Simulation summary

[PBEsol] zinc telluride, Ge on the Zn site, electrically neutral (remark: from a small supercell, whose images affect the defect strongly): onsite force constant Φ_ii of the germanium atom along any direction = 6.3 eV/Å²
[RPBE on rescaled PBEsol geometries] cubic nickel in #225, self-supporting film (orientation (111), thickness 0.8 nm), 4-atomic-layer-thick film: maximum magnetic moment per atomic site = 0.70 μ_B, algebraically smallest magnetic moment on any atom (largest moment defined as positive) = 0.69 μ_B, Σμ_i over all atoms in the 4-atom cell = 2.78 μ_B
[RPBE ΔSCF on r2SCAN+rVV10 geometries] clean Cu(111), C atom (bonded to H and 2 C, and to Cu of the surface; one of 2 alike) of intact adsorbed ScCp3, coverage = 1.14/nm2 (remark: its lab check passed, but had no case like this; partly dissociated, with a bond stretched by over 18%): BE(C 1s) relative to the Fermi edge with single-line experimental calibration = 284.21 eV
[transition-state theory on RPBE//r2SCAN+rVV10] hexagonal La2O3(0001) with no adsorbates, etch step *OH + *OH → *O + H2O(g) (H2O forming from OH and a neighbouring OH; once the site has reacted with 2 HCl), A_cell = 1.20 nm² (remark: not checked against measurements; other bonds change too; the initial surface may have a lower form): log₁₀ k at 25 °C (barrier crossing, k in s⁻¹) = -2.4, log₁₀ k at 250 °C (barrier crossing, k in s⁻¹) = 4.1, log₁₀ k at 600 °C (barrier crossing, k in s⁻¹) = 7.5
[ωB97X-D3(BJ)] gaseous ZrClI3: μ = 0.46 D
[rev-vdW-DF2] bare (0001) surface of β-Si3N4, band of the C-H stretch of CH3 bonded to N (the higher in wavenumber of 2 such; one mode per cell) at the reacting site after the step SiMe3(NMe2) → SiMe3* + NMe2*, 1.5 nm² per periodic cell (remark: not checked against measurements; the product may have lower forms): infrared band strength per cell for out-of-plane polarisation = 0.0 km/mol
[r2SCAN with HSE06 band edges] C-type scandium(III) oxide, interstitial Pd atom, chemical potentials referenced to the elemental phases (remark: a lower state may be missing; not checked against measurements): midgap formation energy = 4.63 eV, energetically most favorable charge state, Fermi level halfway between VBM and CBM = 1 e
[r2SCAN] PtAl2 in Fm-3m, Sc on Al's site (remark: not checked against measurements): Sc impurity formation energy, referenced to bulk Sc and bulk Al = -0.08 eV
[r2SCAN with half a core hole] amorphous InGaZnO_x (In/Ga/Zn molar ratio 1/2/1), O atom (neighbours Ga at 1.94 Å (which has 5 O), Ga at 1.98 Å (5 O), Zn at 1.99 Å (4 O), Zn at 2.48 Å (4 O); 2.53 Å from the defect) at an O vacancy (charge 0; the missing O was bonded to 1 In and 2 Zn; nearest metals Zn at 1.6 Å, In at 1.6 Å, Zn at 1.9 Å, Ga at 3.4 Å and Ga at 3.6 Å) (remark: such values missed their lab check; a learned potential made the glass): O K-edge absorption onset shift relative to the same atom without the defect = -0.91 eV, shift in the center of gravity of the O K-edge absorption relative to the same atom without the defect = -0.32 eV
[rev-vdW-DF2] clean β-Ga2O3 (010) surface, ordered monolayer of the carboxylic acid C13H26O2 (R-COOH → RCOO* + H*, R = dodecyl, H* on a surface anion), 3-molecule cell, 4.37 molecules/nm²: tail gauche bond count = 0 per cell, number of adsorbate–surface bonds averaged over the molecules = 1.67 per molecule, mean O_ads–Ga_surf bond length = 2.01 Å
[ωB97M-V/C-PCM//B3LYP-D4] N(CH3)4⁺-assisted Ge–Si cleavage by aqueous OH⁻ in the Ge(OH)3-SiH3 model of SiGe, explicit solvation by 3 extra waters, 1 molar etchant in preassociated form, associative channel (remark: this method missed its lab check): relative Gibbs energy of the post-reaction complex (25 °C, separated reactants as zero) = -39.5 kJ/mol
[r2SCAN on HSE06 geometries] theta-aluminium oxide, pair made of an interstitial H atom and Hf on the Al site, charge -1, spin 1/2, on the Al site with 6 O at a mean 1.93 Å, about Cs symmetry, nucleus: O with 3 Al at 1.86 to 1.94 Å and 1 Hf at 2.10 Å, 2.1 Å from the atom with the most spin: ¹⁷O quadrupole coupling constant = 1.66 MHz, spin-up minus spin-down electron count in the atom's Voronoi cell = 0.093 electrons
[PBE0-D3(BJ)/SMD//B3LYP-D4 with no outer waters] aqueous conversion of [CeF4(OH)(H2O)2]⁻ (pentagonal bipyramidal, singlet) to [CeF4(OH)(H2O)]⁻ (octahedral, singlet), balancing H2O in the liquid state (remark: not checked against measurements): standard Gibbs free energy change at 25 °C = -20.2 kJ/mol
[r2SCAN] amorphous Ga-Zn mixed oxide with a molar Ga-to-Zn ratio of 5:1, Ga atom (bonded to 4 O; 3.84 Å from the defect) at an O vacancy (charge +2; the missing O was bonded to 2 Ga and 1 Zn; nearest metals Ga at 2.0 Å, Ga at 2.1 Å, Zn at 2.5 Å, Ga at 3.6 Å and Zn at 3.7 Å) (remark: not checked against measurements; a learned potential made the glass; without the cell's charged background, about 0.2 eV higher per unit of positive charge; with the core hole its sign may differ): Ga 1s binding energy shift in the initial-state approximation, relative to the Ga mean in the pristine film = 0.37 eV, defect-induced initial-state shift in the Ga 1s binding energy of the same atom = 0.21 eV
[ωB97M-V/SMD//B3LYP-D4] NH3-assisted hydrolysis of the Si–O bond in Si(CH3)(OH)2-OSi(OH)3 (a low-k organosilicate cluster model) in aqueous solution, 3 added explicit waters, c(etchant) = 1 mol/L, along the associative path (remark: this method missed its lab check; the change with temperature is unreliable): maximum Gibbs energy rise from the reactants or any minimum to a later transition state at 80 °C = 84.8 kJ/mol, lg(k/s⁻¹) per bond from Eyring theory at 80 °C and c(etchant) = 1 mol/L = 0.3
[harmonic transition-state theory on RPBE//rev-vdW-DF2] HI* → H* + I* on I-precovered Mo(321) (6.3 I atoms/nm²), slab cell with a surface area of 1.11 nm² (remark: any barrier to entering the layer is left out): base-10 logarithm of the reaction probability per incident gas molecule at 300 °C, if not blocked by the layer = -4.9